the reaction CCHCHCCHO* + O* → CCHCHCCO* + OH* on Rh(211); harmonic transition-state theory on RPBE//rev-vdW-DF2; log10 of the forward rate constant in s⁻¹ (200 °C, per site at unit coverages) -3.4; log10 of the forward rate constant in s⁻¹ (300 °C, per site at unit coverages) -0.5; log10 of the forward rate constant in s⁻¹ (400 °C, per site at unit coverages) 1.6; log10 of the backward rate constant in s⁻¹ (300 °C, per site at unit coverages) -4.1
reaction Ru(dmbd)(CO)3* → Ru(CH3C(CH)C(CH2)CH3)(CO)3* + H* on Ru(0001) precovered with 10.1 H per nm², 1.59 nm² cell, dmbd: 2,3-dimethylbutadiene; harmonic transition-state theory on optB88-vdW//rev-vdW-DF2 (remark: the same calculation in rev-vdW-DF2 missed its lab check on clean surfaces' barriers; the search may have missed a lower arrangement of the layer; may be too fast, as any rise to the separated fragments isn't counted); log10 of the forward rate constant in s⁻¹ (200 °C) 6.8; log10 of the forward rate constant in s⁻¹ (300 °C) 8.0; log10 of the forward rate constant in s⁻¹ (400 °C) 8.8; log10 of the reaction probability per collision from the gas (300 °C, if the layer doesn't block it) 0.0
breakdown of Mo(CO)₂* into Mo(CO)* and CO* on an Mo(110) surface carrying a preadsorbed N layer of 10.7 atoms per nm², 1.12 nm² surface supercell; harmonic transition-state theory on RPBE//rev-vdW-DF2 (remark: the surface itself rearranges; the layer has a lower arrangement that the search missed; the barrier may be too high, as the path starts above the reactants' lowest state; the layer rearranges into a higher form than its reference, and a lower one may exist); log10 of the forward rate constant in s⁻¹ (200 °C) -5.3; log10 of the forward rate constant in s⁻¹ (300 °C) -2.2; log10 of the forward rate constant in s⁻¹ (400 °C) 0.0; log10 of the backward rate constant in s⁻¹ (300 °C, per site at unit coverages) -7.1
Ir(cyclo[C(CHCH₃)CHCHCHCH])(chd)* → Ir(chd)* + cyclo[C(CHCH₃)CHCHCHCH]* on Ir(111), chd: 1,3-cyclohexadiene; harmonic transition-state theory on rev-vdW-DF2 (remark: this method missed its lab check on barriers); log10 of the forward rate constant in s⁻¹ (200 °C) 8.4; log10 of the forward rate constant in s⁻¹ (300 °C) 9.5; log10 of the forward rate constant in s⁻¹ (400 °C) 10.2; log10 of the backward rate constant in s⁻¹ (300 °C, per site at unit coverages) 3.9
surface reaction COOH_ads → COH_ads + O_ads on single-crystal Co(0001); harmonic transition-state theory on optB88-vdW//rev-vdW-DF2 (remark: the same calculation in rev-vdW-DF2 missed its lab check on barriers); log10 of the forward rate constant in s⁻¹ (200 °C) 3.5; log10 of the forward rate constant in s⁻¹ (300 °C) 5.1; log10 of the forward rate constant in s⁻¹ (400 °C) 6.3; log10 of the backward rate constant in s⁻¹ (300 °C, per site at unit coverages) 0.5
reaction of adsorbed RuF₅ with adsorbed SiI₃ to form adsorbed RuF₄ and SiFI₃ on CsCl-type RuSi(110) with mixed Ru/Si termination; harmonic transition-state theory on RPBE//rev-vdW-DF2 (remark: only an estimate, as no saddle converged; further bonds break past the saddle); log10 of the forward rate constant in s⁻¹ (200 °C, per site at unit coverages) -1.0; log10 of the forward rate constant in s⁻¹ (300 °C, per site at unit coverages) 1.0; log10 of the forward rate constant in s⁻¹ (400 °C, per site at unit coverages) 2.3; log10 of the backward rate constant in s⁻¹ (300 °C, per site at unit coverages) 8.6
dissociation of adsorbed CH₂ into adsorbed CH and H on Mo/N-terminated β-Mo₂N(001); harmonic transition-state theory on optB88-vdW//rev-vdW-DF2 (remark: the same calculation in rev-vdW-DF2 missed its lab check on barriers); log10 of the forward rate constant in s⁻¹ (200 °C) 12.3; log10 of the forward rate constant in s⁻¹ (300 °C) 12.4; log10 of the forward rate constant in s⁻¹ (400 °C) 12.5; log10 of the backward rate constant in s⁻¹ (300 °C, per site at unit coverages) 6.8
the reaction cyclo[CH2CH2CHCHCH]* → CpH* + H* on Si-terminated hexagonal MoSi2(10-11); harmonic transition-state theory on rev-vdW-DF2 (remark: this method missed its lab check on barriers); log10 of the forward rate constant in s⁻¹ (200 °C) 5.4; log10 of the forward rate constant in s⁻¹ (300 °C) 6.9; log10 of the forward rate constant in s⁻¹ (400 °C) 8.0; log10 of the backward rate constant in s⁻¹ (300 °C, per site at unit coverages) 4.4
CH₃CHCHC(CH₃)O* → CH₃CCHC(CH₃)O* + H* on the Si-terminated CoSi₂(111) surface; harmonic transition-state theory on r2SCAN+rVV10//rev-vdW-DF2 (remark: the same calculation in rev-vdW-DF2 missed its lab check on barriers); log10 of the forward rate constant in s⁻¹ (200 °C) 8.0; log10 of the forward rate constant in s⁻¹ (300 °C) 8.9; log10 of the forward rate constant in s⁻¹ (400 °C) 9.6; log10 of the backward rate constant in s⁻¹ (300 °C, per site at unit coverages) 10.3; log10 of the reaction probability per collision from the gas (300 °C) 0.0
Rh(PF₃)₂* decomposition to Rh(PF₃)* + PF₃* on an Si-terminated MnP-type RhSi(011) slab with axes labelled so that b < a < c; harmonic transition-state theory on RPBE//rev-vdW-DF2; log10 of the forward rate constant in s⁻¹ (200 °C) -2.4; log10 of the forward rate constant in s⁻¹ (300 °C) 0.3; log10 of the forward rate constant in s⁻¹ (400 °C) 2.1; log10 of the backward rate constant in s⁻¹ (300 °C, per site at unit coverages) 4.3
reaction Al(CH3)3* → Al(CH3)2* + CH3* on Al/Ni-terminated NiAl(110) precovered with 5.3 CH3 per nm², 0.94 nm² surface supercell; harmonic transition-state theory on RPBE//rev-vdW-DF2 (remark: the saddle has no imaginary mode on a rigid slab; may be too fast, as any rise to the separated fragments isn't counted; the reactant is unbound in this method, so this means little); log10 of the forward rate constant in s⁻¹ (200 °C) 10.8; log10 of the forward rate constant in s⁻¹ (300 °C) 11.0; log10 of the forward rate constant in s⁻¹ (400 °C) 11.2
AlHI₂* → AlHI* + I* on the Al-terminated Al₃Ti(110) surface; harmonic transition-state theory on r2SCAN+rVV10//rev-vdW-DF2 (remark: the same calculation in rev-vdW-DF2 missed its lab check on barriers); log10 of the forward rate constant in s⁻¹ (200 °C) 9.5; log10 of the forward rate constant in s⁻¹ (300 °C) 10.0; log10 of the forward rate constant in s⁻¹ (400 °C) 10.4; log10 of the backward rate constant in s⁻¹ (300 °C, per site at unit coverages) 12.0; log10 of the reaction probability per collision from the gas (300 °C) 0.0